Computed values

- (010) GeSiN2O surface in No. 8, 4.5 Å film: HSEsol theoretical band gap 2.01 eV
- LaThIr6B4 in No. 191: DFT-r2SCAN density of states within about 0.4 eV of the Fermi level 0.338 states/eV per atom, highest zone-centre vibration of the computed cell 671.1 cm⁻¹
- W4Se5Te3 in No. 6, neutral W_Se center (site 2 of 5), 24-atom cell: DFT-PBE (remark: doubtful) net spin moment of the cell 0.326 μB, largest spin moment on one atom 0.175 μB
- InS in No. 160, 2D sheet, 4 layers: revPBE+D3(BJ) (remark: doubtful) ionization energy 5.77 eV
- WMoB4 in No. 160, neutral v_B center (site 3 of 4), 24-atom cell: DFT (LDA) mean outward shift of the defect site's first shell of neighbours -0.059 Å, largest shift of a host atom 0.061 Å
- RuPdSi4 in No. 166: PET-OMat-S (machine-learned potential) lowest optical phonon at the zone centre (negative if imaginary) 59.44 cm⁻¹
- Bi2Sb2STe5 in No. 8, Ge_Sb center (site 1 of 2), 1 in 6: DFT (LDA) (remark: doubtful: it includes the strain energy of another functional's geometry) substitution energy 0.35 eV
- (110) AlB2P3 surface in No. 36, 10.3 Å film: DFT (LDA) ionization energy 5.36 eV
- MgZn3Se4 in No. 215: DFT-PBE longitudinal speed of sound in a polycrystal 4.278 km/s, transverse speed of sound in a polycrystal 2.236 km/s, elastic Debye temperature 256.8 K
- (010) Ge5Si surface in No. 44, 6.1 Å film, hydrogen-capped: PET-MAD-S 1.6 (machine-learned potential) surface energy relative to the bulk and H2 molecules 0.436 J/m²
- Pd2AuInSn in No. 156: DFT-PBEsol density of states within about 0.4 eV of the Fermi level 0.401 states/eV per atom
- zinc-blende InP in F-43m, neutral In vacancy, 32-atom cell, P-rich: r2SCAN+D4 (remark: doubtful: it includes the strain energy of another functional's geometry) formation energy 4.21 eV